Simulation summary

Sr2ScPt4Si3 [P-4m2]
functional: r²SCAN
DOS(E_F) (with SOC): 0.41 per eV per atom

Na2BePH [P21/m]
functional: r2SCAN shifted to the HSE06 gap
theoretical onset energy in excess of the band gap E_g: 0.15 eV
photon energy hν at the 10 per micron onset of direct absorption: 2.69 eV
direct absorption coefficient at 589 nm: 0.00 per μm
photovoltaic efficiency limit of a 0.5 μm film from direct optical transitions: 8.9 %

La5S7 [C2/m]
functional: r2SCAN+rVV10
stiffness matrix element C46: -3.9 GPa

Ag8Te2S [C2/m]
functional: r²SCAN
number of electrons in occupied 4d states per Ag atom: 9.9
mean energy of the filled silver 4d states measured from the Fermi level: -4.35 eV
number of electrons in occupied 5s states per Te atom: 1.9
mean energy of the filled tellurium 5s states measured from the Fermi level: -11.69 eV
number of electrons in occupied 5p states per Te atom: 4.7
mean energy of the filled tellurium 5p states measured from the Fermi level: -3.19 eV